Task: estimate the rev-vdW-DF2 result for the (110) surface of Ta2MoCo (space group Fm-3m) (8.9 Å film) (remark: doubtful: it includes the strain energy of another functional's geometry).
Answer: surface formation energy 2.77 J/m2

Q: What does GGA-PBEsol give for an anti-CdI2-type tantalum hemicarbide(10-10) slab (t_film = 10.7 Å)?
A: The surface formation energy is 3.94 J/m2.

Q: What does SevenNet-l3i5 (machine-learned potential) give for the (11-20) surface of TaSiC2 (space group P63mc) (8.1 Å film)?
A: The surface formation energy is 1.74 J/m2.

Task: estimate the PET-OMAD-S+D3(BJ) (machine-learned potential) result for a Mg3SSeTe(11-20) slab (space group P3m1) (t_film = 4.3 Å).
Answer: surface formation energy 0.53 J/m2

Q: What does r²SCAN give for a palladium diselenide(001) slab (space group Pa-3) (t_film = 6.3 Å) (remark: doubtful: it includes the strain energy of another functional's geometry)?
A: The surface formation energy is 0.26 J/m2.

Task: estimate the AM05 result for a rutile ruthenium dioxide(100) slab (t_film = 4.5 Å) (remark: doubtful: it includes the strain energy of another functional's geometry).
Answer: surface formation energy 1.63 J/m2

Q: What does MACE-MPA-0 (machine-learned potential) give for a Cd2HgSeTe2(100) slab (space group I-4m2) (t_film = 4.6 Å)?
A: The surface formation energy is 0.13 J/m2.

Task: estimate the GGA-PBE result for an ordered NbAs0.5P0.5(010) slab (space group Imm2) (t_film = 5.1 Å) (remark: doubtful: it includes the strain energy of another functional's geometry).
Answer: surface formation energy 2.47 J/m2

Task: estimate the GGA-PBEsol result for the (100) surface of Ag2CuSn intermetallic (space group Pmn21) (t_film = 4.6 Å).
Answer: surface formation energy 0.85 J/m2

Q: What does GGA-PBE give for a Ga2InP2As(100) slab (space group Imm2) (t_film = 8.1 Å)?
A: The surface formation energy is 0.57 J/m2.

Task: estimate the PET-MAD-S 1.6 (machine-learned potential) result for the (11-20) surface of ZrTiCS (space group R3m) (5.0 Å film).
Answer: surface formation energy 2.26 J/m2

Q: What does PET-OMat-S (machine-learned potential) give for the (11-20) surface of AlBN2 (space group P3m1) (8.6 Å film)?
A: The surface formation energy is 0.91 J/m2.

Q: What does MACE-MPA-0 (machine-learned potential) give for the (001) surface of baddeleyite-type TiO2 (space group P21/c) (4.9 Å film)?
A: The surface formation energy is 0.41 J/m2.
When TiO2 (rutile, P42/mnm) is measured, the mean surface energy is 2.2 J/m² (anhydrous surface).

Q: What does MACE-MPA-0 (machine-learned potential) give for an iron palladium(10-10) slab (space group P63/mmc) (t_film = 9.3 Å)?
A: The surface formation energy is 1.52 J/m2.

Q: What does GGA-PBEsol give for the (100) surface of cassiterite (tin dioxide) (t_film = 4.8 Å)?
A: The surface formation energy is 1.29 J/m2.

Task: estimate the GGA-PBEsol result for a La3SiI5(001) slab (space group P-1) (t_film = 9.1 Å).
Answer: surface formation energy 0.10 J/m2

Task: estimate the GGA-PBE result for a rhodium(III) oxide(0001) slab (space group R-3c) (t_film = 7.0 Å).
Answer: surface formation energy 1.15 J/m2

Task: estimate the GGA-PBE result for the (010) surface of Ba2BiTaO6 (space group C2/m) (6.1 Å film).
Answer: surface formation energy 0.48 J/m2

Task: estimate the GGA-PBE result for the (11-20) surface of GaAl4PSb4 (space group R3m) (6.4 Å film) (remark: doubtful: it includes the strain energy of another functional's geometry).
Answer: surface formation energy 0.57 J/m2

Q: What does PET-OMat-S (machine-learned potential) give for a wurtzite cadmium sulfide(10-10) slab (t_film = 18.2 Å)?
A: The surface formation energy is 0.32 J/m2.

Q: What does GGA-PBEsol give for an ordered Sb2Se0.5Te2.5(010) slab (space group C2/m) (t_film = 6.3 Å)?
A: The surface formation energy is 0.51 J/m2.

Q: What does revPBE+D3(BJ) give for an ordered Mg0.4Hg0.2Zn0.4Te(11-20) slab (space group R3m) (t_film = 9.0 Å) (remark: doubtful: it includes the strain energy of another functional's geometry)?
A: The surface formation energy is 0.45 J/m2.

Task: estimate the SevenNet-0 (machine-learned potential) result for a delta′-niobium nitride(10-10) slab (t_film = 10.3 Å).
Answer: surface formation energy 1.16 J/m2

Task: estimate the rSCAN result for an ordered GaP0.25As0.25Sb0.5(010) slab (space group Cm) (t_film = 8.3 Å) (remark: doubtful: it includes the strain energy of another functional's geometry).
Answer: surface formation energy 0.59 J/m2

Task: estimate the rigid-ion Morse (force field) result for the (11-20) surface of MgScAlO4 (space group R3m) (6.5 Å film).
Answer: surface formation energy 1.62 J/m2

Task: estimate the GGA-PBE result for a silica(110) slab (space group I-4) (t_film = 6.2 Å) (remark: doubtful: it includes the strain energy of another functional's geometry).
Answer: surface formation energy 1.69 J/m2
In experiments on SiO2 (phase not stated), the mean surface energy is 0.307 J/m² (silica).

Task: estimate the GGA-PBEsol result for the (110) surface of lead tin selenide Pb4SnSe5 (space group I4/mmm) (t_film = 12.1 Å) (remark: doubtful).
Answer: surface formation energy 0.18 J/m2

Task: estimate the PET-MAD-S 1.6 (machine-learned potential) result for an ordered Sc0.5Al0.5N(11-20) slab (space group P-6m2) (t_film = 5.2 Å).
Answer: surface formation energy 1.60 J/m2

Q: What does PET-MAD-S 1.6 (machine-learned potential) give for an In2NAs(11-20) slab (space group P3m1) (t_film = 7.7 Å)?
A: The surface formation energy is 0.31 J/m2.

Task: estimate the GGA-PBE result for the (11-20) surface of WSiC2 (space group P3m1) (9.3 Å film) (remark: doubtful: it includes the strain energy of another functional's geometry).
Answer: surface formation energy 2.01 J/m2

Task: estimate the GGA-PBEsol result for the (110) surface of scandium yttrium nitride ScYN2 (space group P4/mmm) (t_film = 9.4 Å).
Answer: surface formation energy 1.03 J/m2

Task: estimate the LDA result for the (100) surface of CaPd2Ge2 (space group I4/mmm) (6.5 Å film) (remark: doubtful: it includes the strain energy of another functional's geometry).
Answer: surface formation energy 1.21 J/m2